DFT-HSE06 run on O-vacancy–2F complex near the interface of an orthorhombic Hf0.5Zr0.5O2(100) layer on amorphous Al2O3, within non-crystalline Al2O3, 0.0 Å from interface no. 1 (remark: one site in one model; a metastable level; includes a wider rearrangement of the stack; this method missed its lab check) finished: ε(+1/0) above the valence band of orthorhombic-phase Hf0.5Zr0.5O2 = 1.31 eV